## tetragonal Rh3P2 [No. 115], r2SCAN structure
PBEsol + Boltzmann transport with a constant mean free path results
remark: not checked against measurements; the lattice has imaginary phonons at 295 K in one or more functionals
transverse orbital magnetoresistance Δρ/ρ at Bλ = 100 T nm (averaged over three axes): 0.61 %
transverse orbital magnetoresistance Δρ/ρ at Bλ = 1000 T nm (averaged over three axes): 25 %
three-axis-averaged longitudinal orbital magnetoresistance at Bλ = 100 T·nm: 0.30 %
three-axis-averaged longitudinal orbital magnetoresistance at Bλ = 1000 T·nm: 10 %